{"compound": "beta-Si3N4", "space_group": "P63/m", "system": "Tc on Si's site, charge 0, spin 1/2, about Cs symmetry, nucleus: Si with 4 N at 1.70 to 1.74 Å, 3.01 Å from the atom with the most spin, mean of 2 alike", "method": "r²SCAN on HSE06 geometries", "net spin on the atom (in its Voronoi cell) [electrons]": 0.005}
{"compound": "zinc-blende GaP", "space_group": "F-43m", "system": "O on P's site next to S on P's site, charge +1, spin 1/2, about Cs symmetry, nucleus: P with 4 Ga at 2.34 to 2.37 Å, 6.03 Å from the atom with the most spin", "method": "r²SCAN on HSE06 geometries", "remark": "this charge is never the stable one", "net spin on the atom (in its Voronoi cell) [electrons]": 0.012}
{"compound": "monoclinic hafnia", "space_group": "P21/c", "system": "lanthanum–sulfur defect pair (La_Hf–S_O), charge 0, spin 1/2, on the O site with 3 Hf at a mean 2.08 Å, about C1 symmetry, nucleus: Hf with 7 O at 2.05 to 2.26 Å and 1 S at 2.74 Å, 2.74 Å from the atom with the most spin", "method": "r²SCAN on HSE06 geometries", "remark": "this charge is never the stable one", "net spin on the atom (in its Voronoi cell) [electrons]": -0.006}
{"compound": "low quartz (silica)", "system": "germanium–hafnium defect pair (Ge_Si–Hf_Si), charge -1, spin 1/2, about C1 symmetry, nucleus: Hf with 5 O at 1.92 to 2.55 Å, part of the defect, 3.14 Å from the atom with the most spin", "method": "r²SCAN on HSE06 geometries", "remark": "a lower, rearranged state exists", "net spin on the atom (in its Voronoi cell) [electrons]": 0.002}
{"compound": "4H-silicon carbide", "space_group": "P63mc", "system": "magnesium–scandium defect pair (Mg_Si–Sc_Si), 4H polytype, charge -1, spin 1, on the hexagonal site of Si and the quasi-cubic site of Si, about C1 symmetry, nucleus: Sc with 4 C at 2.10 to 2.18 Å, part of the defect, 2.1 Å from the atom with the most spin", "method": "PBEsol on HSE06 geometries", "remark": "the ground state is unsure", "net spin on the atom (in its Voronoi cell) [electrons]": 0.083}
{"compound": "monoclinic zirconium dioxide", "system": "aluminum–hafnium defect pair (Al_Zr–Hf_Zr), charge 0, spin 1/2, about C1 symmetry, nucleus: Hf with 7 O at 2.04 to 2.27 Å, part of the defect, 5.68 Å from the atom with the most spin", "method": "PBEsol on HSE06 geometries", "remark": "a lower, rearranged state exists", "net spin on the atom (in its Voronoi cell) [electrons]": 0.000}
{"compound": "HfZrO4 (HZO)", "space_group": "Pc", "system": "nitrogen–scandium defect pair (N_O–Sc_Hf), polar orthorhombic phase, Hf and Zr in alternate (001) planes, charge +1, spin 1/2, on the O site with 2 Hf and 1 Zr at a mean 2.11 Å, about C1 symmetry, nucleus: Sc with 6 O at 2.00 to 2.27 Å and 1 N at 2.08 Å, part of the defect, 2.08 Å from the atom with the most spin", "method": "DFT-HSE06", "net spin on the atom (in its Voronoi cell) [electrons]": 0.001, "net s spin on the atom (in its PAW sphere) [electrons]": -0.001, "net d spin on the atom (in its PAW sphere) [electrons]": -0.001}
{"compound": "diamond cubic Si", "space_group": "Fd-3m", "system": "In on Si's site next to Se on Si's site, charge 0, spin 1/2, about C3v symmetry, nucleus: Si with 4 Si at 2.35 to 2.36 Å, 3.86 Å from the atom with the most spin, mean of 3 alike", "method": "PBEsol on HSE06 geometries", "remark": "probably depends on the cell's size", "net spin on the atom (in its Voronoi cell) [electrons]": 0.009}
{"compound": "zinc blende indium phosphide", "system": "phosphorus on the indium site, charge +1, spin 1/2, about C3v symmetry, nucleus: In with 4 P at 2.55 to 2.57 Å, 2.57 Å from the atom with the most spin, mean of 3 alike", "method": "DD-PBE0 on HSE06 geometries", "remark": "its structure isn't quite that of the measured centre", "net spin on the atom (in its Voronoi cell) [electrons]": 0.018}
{"compound": "theta-aluminum oxide", "system": "nitrogen–silicon defect pair (N_O–Si_Al), charge +1, spin 1/2, on the Al site with 4 O at a mean 1.77 Å and the O site with 3 Al at a mean 1.79 Å, about C1 symmetry, nucleus: Si with 3 O at 1.64 to 1.67 Å and 1 N at 1.72 Å, part of the defect, 1.72 Å from the atom with the most spin", "method": "PBEsol on HSE06 geometries", "net spin on the atom (in its Voronoi cell) [electrons]": 0.008}
{"compound": "tetragonal ZrSiO4 (zirconium silicate)", "space_group": "I41/amd", "system": "nitrogen incorporated on the oxygen sublattice, charge +2, spin 1/2, about C1 symmetry, nucleus: Si with 4 O at 1.60 to 1.78 Å, 2.58 Å from the atom with the most spin", "method": "DD-PBE0 on HSE06 geometries", "remark": "a lower, rearranged state exists", "net spin on the atom (in its Voronoi cell) [electrons]": 0.011}
{"compound": "zinc blende gallium arsenide", "space_group": "F-43m", "system": "gallium–gallium defect pair (Ga_As–Ga_As), charge +1, spin 1/2, about Cs symmetry, nucleus: Ga with 2 As at 2.42 Å and 2 Ga at 2.43 to 2.63 Å, 2.63 Å from the atom with the most spin", "method": "r²SCAN on HSE06 geometries", "remark": "the ground state is unsure", "net spin on the atom (in its Voronoi cell) [electrons]": 0.002}